Calculated properties

1. Rb3BaSrTaO6 in C2, #5: r2SCAN meta-GGA heat of formation -2.5 eV atom⁻¹
2. Ba3CaMgSi2N6 in Fdd2, #43: r2SCAN meta-GGA heat of formation -1.2 eV atom⁻¹
3. rubidium molybdenum nitride Rb4Mo14N21 in P-6, #174: DFT (PBEsol) heat of formation -0.5 eV atom⁻¹
4. silica (SiO2) in Pm-3m, #221: r2SCAN meta-GGA heat of formation -3.0 eV atom⁻¹; vs experimental value: SiO2 (phase not stated): formation enthalpy -217.7 kcal/mol, or -3.147 eV/atom (298 K, crystalline)